Calculations on CH3 adsorbed on the clean α-Al2O3(0001) surface (0.73 intact molecules per nm²) with r2SCAN+rVV10 yield a net Bader charge of the adsorbate of -0.03 e, a vacuum level shift upon adsorption of -0.35 eV and an absolute Hirshfeld spin moment of the adsorbate of 0.76 Bohr magnetons.
Calculations on C_i in cubic Sc2O3 (No. 206) (at the energy minimum of the migration path) with PBEsol (remark: a rival form or path lies close; not checked against measurements) yield a minimum eigenvalue of the elastic dipole tensor P(q = +4), electron chemical potential at the VBM (positive for a defect that expands the host) of 15.3 eV, a middle eigenvalue of the elastic dipole tensor, charge state +4, E_F at the valence band maximum (positive for lattice expansion) of 20.0 eV and a P_1 in the +4 charge state for E_F = E_v (elastic dipole principal values ordered P_1 ≥ P_2 ≥ P_3, positive for dilatation of the crystal) of 22.2 eV.
Calculations on F_i in ordered In0.75Al0.25As (No. 215) (chemically ordered alloy) with DD-RSH-CAM yield a F–Al nearest-neighbour bond length for charge +1 of 1.75 Å and a F–Al nearest-neighbour bond length for charge -1 of 1.81 Å.
Calculations on the reaction Mo(NH2)(Cp)* → Mo(NH2)* + (Cp)* on Mo/N-terminated β-Mo2N(001) with r2SCAN+rVV10//rev-vdW-DF2 (remark: the same calculation in rev-vdW-DF2 missed its lab check; DFT didn't follow the whole path) yield an intrinsic activation energy of the surface step, from the adsorbed reactant of 1.57 eV.
With rev-vdW-DF2, we obtain for Ir_Mo in MoSi2(112) (tetragonal, Si-terminated, site depth 1.1 Å) a vertical position of Ir above the clean surface's outermost atoms of -1.34 Å, a deviation of the iridium atom from the regular lattice position of 0.20 Å, a nearest Ir–Si separation of 2.47 Å, a Bader net atomic charge Q(Ir) of -1.38 e and a maximal displacement magnitude among host atoms of 0.32 Å.
With ωB97M-V/C-PCM//B3LYP-D4, we obtain for the aqueous cleavage of the Ge-Ge bond of Ge(GeH3)(OH)2-GeH3 (a cluster model of germanium) by F⁻ with NH4⁺ (associative route in 1 M pre-associated etchant with 3 extra explicit solvent waters) (remark: this method missed its lab check) a G(product complex) − G(separated reactants) at 25 °C of 29.9 kJ mol⁻¹.
Calculations on the aqueous reaction in which water splits the Si-O bond of SiF3-OPO(OH)2 (a molecular model of phosphosilicate glass) (associative reaction in pure water with 3 more waters included explicitly) with ωB97M-V/SMD//B3LYP-D4 (remark: this method missed its lab check) yield an E_elec(RC) rel. to isolated reactants of -62.3 kJ mol⁻¹, an electronic energy of TS1 (Si–O bond formation) relative to the isolated reactants of -62.7 kJ mol⁻¹, an electronic energy of intermediate 1 (adduct) referenced to the infinitely separated reactants of -91.1 kJ mol⁻¹, an electronic energy of the hydrogen-transfer transition state (TS2) referenced to the infinitely separated reactants of -74.5 kJ mol⁻¹, an electronic energy of the addition intermediate Int2 relative to the separated-reactant asymptote of -99.9 kJ mol⁻¹ and a third-step (Si–O bond scission) transition-state electronic energy relative to the reactants at infinite separation of -81.1 kJ mol⁻¹.
Calculations on an O atom (bonded to 1 In, 1 Ga and 2 Zn; 3.07 Å from the defect) at an O vacancy holding two H (charge +2; as one H on metal and a hydroxyl; the missing O was bonded to 1 In, 1 Ga and 2 Zn; nearest metals Ga at 1.9 Å, Zn at 2.1 Å, Zn at 2.5 Å, In at 2.6 Å and Ga at 3.5 Å) in amorphous InGaZnO4 (cooled at 3 K/ps) with r2SCAN (remark: not checked against measurements; a learned potential made the glass; includes a lasting rearrangement of the glass; without the cell's charged background, about 0.2 eV higher per unit of positive charge; with the core hole its sign may differ) yield an initial-state O 1s core-level shift (CLS) from the mean O binding energy in the defect-free film of -0.03 eV and an initial-state O 1s core-level binding energy shift relative to the same atom in the defect-free structure of 0.00 eV.
Calculations on the Al_Si–F_i center in alpha-quartz SiO2 (charge +1, spin 1/2, about C1 symmetry, nucleus: O with 1 Si at 1.62 Å and 1 Al at 1.69 Å, 2.63 Å from the atom with the most spin) with PBEsol on HSE06 geometries (remark: a lower, rearranged state exists; HSE06, which gave the structure, may spread the hole too far) yield an isotropic part of the ¹⁷O hyperfine tensor of -6.76 MHz, an anisotropic ¹⁷O hyperfine coupling constant b (A∥ = a + 2b) of -33.8 MHz, a C_Q(¹⁷O) of 4.44 MHz and a Voronoi atomic spin population ρ of 0.220 electrons.
With CCSD(T)//ωB97X-D3(BJ), we obtain for gas-phase negative ion formation via e⁻ + WF3Cl → WF3⁻ + Cl (remark: not checked against measurements; a ground state's spin is unsure) a thermochemical reaction threshold ΔE(0 K) of 2.51 eV.
Calculations on HCO* decomposition into CH* and O* on iridium (111) precovered with 5.8 CH nm⁻² (in-plane cell area 1.03 nm²) with rev-vdW-DF2 (remark: this method missed its lab check on clean surfaces' barriers; the barrier may be too high, as the path starts above the reactants' lowest state) yield an intrinsic activation energy of the surface step, from the adsorbed reactant of 1.86 eV, a reverse barrier height, E_b,rev, from products at infinite separation on the surface of 1.54 eV and an E_TS(covered) − E_TS(clean), both relative to the gas phase of 0.74 eV.
Calculations on (Mg, Si)-codoped w-GaN with Mg on 25% and Si on 25% of cation sites (stress-free, single Ga24Mg12Si12N48 special quasirandom structure, collective polarization reversal through the hexagonal-BN-like intermediate) with HSE06 on r2SCAN+rVV10 geometries yield a calculated energy band gap (at the transition state) of 2.81 eV.
With LAK + Landauer transport, we obtain for substitutional Cl on the Ni site at the Σ5(310)[001] symmetric tilt grain boundary of CsCl-type NiAl (3.86 solute atoms/nm²) (remark: the same calculation in r2SCAN missed its lab check on pure metals' clean boundaries; the solute changed the boundary's structure) a RA_doped − RA_clean of 0.541 fΩ m², a resistance–area product (RA) of 1.14 fΩ m², a 1 − T̄ (T̄ = mean electron transmission probability) of 53.1 % and a ballistic Landauer conductance per unit area of 0.4677 ×10¹⁵ S/m².
Calculations on the polar Pca2₁ phase of Hf0.5Zr0.5O2 with 6.25 cat.% Ti ((111) film, equibiaxial strain -1%, one SQS realization, cell contents Hf15Zr15Ti2O64) with PBEsol (remark: not checked against measurements) yield a cell length a of 5.209 Å, a unit-cell dimension along the b axis of 4.995 Å and a c lattice parameter of 5.024 Å.
With ωB97M-V//ωB97X-D3(BJ), we obtain for gaseous GeH2Me (name: dihydrido(methyl)germanium) a cation relaxation energy (E_relaxed − E_neutral geometry) of -0.86 eV and an E(anion//anion) − E(anion//neutral) of -0.60 eV.
Calculations on Au on Ta's site in amorphous TaC (mean over sites) with r2SCAN (remark: not checked against measurements; a learned potential made the glass; some hops end in hardly any well; some hops differ from the host atom's; other atoms move most in some hops; some hops don't start from their lowest state; only 2 sites gave a value; sites were chosen for an easy hop of the host's atom) yield a vacancy-hop activation energy relative to Ta self-diffusion (migration barrier difference minus binding energy) of -1.92 eV.
Calculations on an isolated pair of neutral Xe and La atoms (lowest electronic state found, spin-unrestricted) with scalar-relativistic ωB97M-V (remark: unlike r2SCAN's) yield a N_α − N_β at R = 3.75 Å of 1.
Calculations on the gas-phase reaction AlMeF2 → AlF2 + Me with PBE0-D3(BJ) yield a length of the Al-C bond to the dissociating ligand before dissociation of 1.924 Å, a sum of Wiberg-Mayer bond orders to the leaving ligand of 0.85, a relaxed stretching force constant of the bond being broken of 253 N/m, a total Bader charge of the departing ligand in the reactant complex of -0.70 e and a bond snapping energy (electronic, unrelaxed fragments) of 393 kJ mol⁻¹.
With ωB97M-V/SMD//B3LYP-D4, we obtain for the reaction of Si(OH)3-OPO(OH)2 (phosphosilicate glass model cluster) with OH⁻ in water to break the Si–O bond (extra explicit waters: 3, etchant: 1 M, mechanism: associative) (remark: this method missed its lab check) a gas-phase electronic energy term in the Gibbs free energy barrier ΔG‡ at 25 °C of 2.5 kJ mol⁻¹, a solvation contribution to the Gibbs free energy of activation (implicit solvent, 25 °C) of 52.8 kJ mol⁻¹, a ZPE correction to the activation free energy at 25 °C of -9.0 kJ mol⁻¹, a ΔH_therm contribution to ΔG‡(25 °C) of -2.9 kJ mol⁻¹ and an entropic barrier −TΔS‡ at 25 °C of 6.2 kJ mol⁻¹.
With PBE0-D3(BJ)/SMD//B3LYP-D4 with 12 explicit outer waters, we obtain for the reaction [WO2Cl(OH)(H2O)2](aq) ⇌ [WO2Cl(OH)2(H2O)]⁻(aq) + H⁺(aq) (remark: the same calculation in ωB97M-V/SMD missed its lab check; the method's mean absolute error on like measurements is 2.2 log units) an acid dissociation exponent at 25 °C of 0.8.
With CCSD(T)//PBE0-D3(BJ), we obtain for the gas-phase reaction P(NHtBu)3 → P(NHtBu)2 + NHtBu (remark: not checked against measurements) a BDE_298 of 313.4 kJ mol⁻¹.
Calculations on CF2C(O)O(a) → CFC(O)O(a) + F(a) on the Rh(211) facet with harmonic transition-state theory on optB88-vdW//rev-vdW-DF2 (remark: the same calculation in rev-vdW-DF2 missed its lab check on barriers) yield a base-10 logarithm of the forward reaction rate constant in s⁻¹ at 200 °C of 6.1, a base-10 logarithm of the forward reaction rate constant in s⁻¹ at 300 °C of 7.3, a base-10 logarithm of the forward reaction rate constant in s⁻¹ at 400 °C of 8.2 and a log10 of the reverse rate constant in s⁻¹ at 300 °C, per site at unit coverages of 1.4.
Calculations on gaseous CdH (name: cadmium monohydride) with ωB97X-D3(BJ) yield a zero point energy (ZPE) of 0.091 eV and a harmonic vibrational wavenumber of 1467 1/cm.
Calculations on the aqueous half-reaction [Fe(OH)3(H2O)3] + H⁺ + e⁻ ⇌ [Fe(OH)2(H2O)4] with PBE0-D3(BJ)/SMD//B3LYP-D4 with 12 explicit outer waters (remark: the method's mean absolute error on like measurements is 0.19 V) yield a standard electrode potential vs SHE of 0.62 V.
Calculations on the reaction Ge-O + H2O → Ge-OH + H-O of one molecule with one Ge-O bond in GeO2 with an amorphous structure (at a typical Ge–O–Ge linkage of 126°, breaking bond 1.76 Å, target Ge bonded to 4 O, leaving O to 2 Ge) with PBE0-D3(BJ) on r2SCAN+rVV10 geometries (remark: a learned potential made the glass; the highest of 2 saddles) yield a calculated E_LUMO − E_HOMO at Γ for the TS cell of 5.75 eV.
Calculations on t-ZrO2:Al (P42/nmc) with 6.25% Al on the cation sublattice and 1.56% charge-compensating V_O on the O sublattice (on a (111) polar-phase template at 0% epitaxial strain, in its own energetically favored orientation, one Zr30Al2O63 quasirandom configuration) with PBEsol (remark: not checked against measurements) yield a ⟨ε_∞⟩ of 5.41.
Calculations on Re at the Cu(111)/β-Si3N4(0001) coincidence interface (Γ = 1/0.50 atoms/nm², 9:1 interface supercell, twisted by 0°, Si3N4 lattice strained -0.3% and -0.3%) with r2SCAN (remark: not checked against measurements; an idealized interface, with no sites tried inside the Si3N4) yield a solute binding energy at the most stable site relative to a substitutional site in bulk Cu, negative if bound of -0.49 eV.
Calculations on monoclinic (P21/c) HfO2 with Si on 6.25% of cation sites, the dopants filling adjacent cation planes in turn, normal to the polar phase's b axis (Hf30Si2O64 supercell, cell shape and volume relaxed to zero stress) with r2SCAN+rVV10 yield a mean strain-clamped static permittivity, electronic plus ionic of 17.0, a smallest principal component of the clamped static dielectric tensor of 14.2, an intermediate principal value of the clamped static dielectric tensor of 17.2 and a maximum principal static dielectric constant, strain-clamped of 19.5.
With r2SCAN+rVV10, we obtain for a free-standing (110) film of 5 cation layers cut from zinc blende (F-43m) GaN (indexed on a 4.5 × 4.5 × 4.5 Å cell, bare) (remark: not checked against measurements; the k-mesh can miss a band edge) an ionization energy averaged over both surfaces of 5.97 eV, an electron affinity χ (two-surface average) of 4.13 eV and a calculated energy band gap (counting any surface states) of 1.84 eV.
Calculations on the gas-phase fragmentation of precursor ion GeCl2(C2H4)⁺ to product ion GeCl2⁺ and neutral C2H4 with ωB97M-V//ωB97X-D3(BJ) (remark: not checked against measurements) yield a D(0 K) of 1.45 eV.
Calculations on AB-type thermal ALD of IrSi (A = IrCl(CO)3, B = SiH3CH3) on Si-terminated IrSi(011) (cell axes b < a < c) (doses: 10 Pa for 2 s then 100 Pa for 10 s, with 5 s purges) with a mean-field microkinetic model on optB88-vdW//rev-vdW-DF2 (worse than guessing on published processes) (remark: this model missed its lab check; growth from the precursor alone may be false; the model has no sink for the precursor's carbon, so any that stays limits growth; no sign that the precursor is stable; some by-products' volatility is assumed; a dose's limit may be the assumed depth at some temperatures) yield an ALD process window, max. temperature (50–400 °C scanned) of 275 °C.
Calculations on bis(ethylcyclopentadienyl)ruthenium adsorbed on a-Ta2O5 with a surface OH coverage of 4.7 per nm² (A = 1.27 nm² per cell) with HSE06-D3(BJ)//r2SCAN+rVV10 (remark: not checked against measurements; one patch of a glass that a learned potential made; the slab has a lower form) yield an adsorption energy of the intact molecule, negative when bound of -1.63 eV.